Q: What does r2SCAN give for cleavage on the (0001) plane of Ga2O3 (gallium oxide) [No. 167] (corundum-type structure, cut between atomic planes 0.60 Å apart, with Ga outermost on both sides)?
A: The dangling-bond density of the as-cut surface is 27.8 per nm² and the longitudinal modulus along the plane normal is 379 GPa.